DFT results

formula, system, theory, remark, distance from Co to its nearest bonded C neighbour [Å], d_max(Co–C) [Å], internuclear distance of the cobalt-cobalt bond [Å], perpendicular height above the outermost heavy atom of the adsorbate-free substrate [Å]
bare monoclinic-phase ZrO2 (-111) substrate, "Co atom (bonded to 5 C and Co; one of 2 alike) of intact adsorbed dicobalt hexacarbonyl tert-butylacetylene, coverage 0.75 per nm²", r²SCAN+rVV10, "at best metastable, as a reacted form is lower", 1.72, 1.93, 2.47, 2.7